Computed values

Calculations on tetragonal Ni5SiP [No. 123] with BLYP (remark: doubtful: it includes the strain energy of another functional's geometry) yield a formation enthalpy of -0.3 eV per atom. Calculations on orthorhombic ordered ZnS0.25Te0.75 [No. 25] with MS0 (remark: doubtful: it includes the strain energy of another functional's geometry) yield a formation enthalpy of -0.5 eV per atom.